Calculated properties

Calculations on a sheet of HgSiCSe with PBEsol+SOC yield a computed band gap Eg of 0.00 eV. With LAK, we obtain for Mg6SeTe5 in P3m1 a computed band gap Eg of 2.80 eV.